Computed values

| Formula | Space group | Functional | Remark | Transverse speed of sound in a polycrystal [km/s] | Elastic Debye temperature [K] |
|---|---|---|---|---|---|
| ordered Al0.5Ga1.5S3 | Cm | GGA-PBEsol | - | 2.489 | 284.7 |
| Zr3TiPt4Pd8 | I4/mmm | PET-OMAD-S (machine-learned potential) | - | 2.659 | 354.9 |
| MgZnIn2Si2N6 | P1 | GGA-PBEsol | - | 4.006 | 581.7 |
| RbNbI5Cl | P1 | PET-OMAD-S (machine-learned potential) | - | 0.867 | 86.23 |
| MnFe7 | I4/mmm | GGA-PBEsol | - | 3.618 | 543.8 |
| Zn3PbSe4 | Pm-3m | GGA-PBEsol | - | 2.120 | 255.6 |
| Pt7ZnCu | P312 | r²SCAN | - | 2.035 | 278.3 |
| K5RbBr6 | Cm | GGA-PBEsol | - | 1.578 | 158.7 |
| TiCu2Ni3 | Imm2 | SevenNet-l3i5 (machine-learned potential) | - | 2.871 | 417.8 |
| Hf4Zr2C3O2 | C2 | GGA-PBEsol | - | 3.340 | 468.3 |
| Sr2Pd4InGa | C2/c | PET-OMat-S (machine-learned potential) | - | 1.757 | 203.9 |
| AlIn3N4 | Amm2 | PET-MAD-S 1.6 (machine-learned potential) | - | 3.143 | 427.5 |
| HfZr5C3O2 | Cm | MACE-MPA-0 (machine-learned potential) | - | 3.610 | 498.6 |
| BaCa4TeSe4 | C2/m | PET-OMAD-S (machine-learned potential) | - | 2.517 | 272.5 |
| CsKLiAlH6 | F-43m | AM05 | - | 2.536 | 352.6 |
| AgInHfS3 | Cmcm | GGA-PBEsol | - | 2.023 | 238.8 |
| Zn3Hg5Se4Te4 | P1 | PET-OMAD-S (machine-learned potential) | - | 1.497 | 163.0 |
| Pt16BiSb | C2/m | PET-OMat-S (machine-learned potential) | - | 1.059 | 141.4 |
| MgZnHg2STe3 | Amm2 | PET-MAD-S 1.6 (machine-learned potential) | - | 1.559 | 166.4 |
| Cd3HgSeS3 | Amm2 | r²SCAN | - | 1.686 | 190.0 |
| Ba2CPNBr2 | Cm | PET-MAD-S 1.6 (machine-learned potential) | doubtful: it relaxed to a cell whose proportions differ from the given one's by over 8% | 1.249 | 133.9 |
| Cd5ZnS4TeSe | Pm | Stillinger-Weber (force field) | - | 2.612 | 292.4 |
| Ti6CuTeSe | P-6 | SevenNet-0 (machine-learned potential) | - | 2.143 | 280.1 |
| LiCu2TaSe3S | Cm | GGA-PBEsol | - | 1.590 | 183.3 |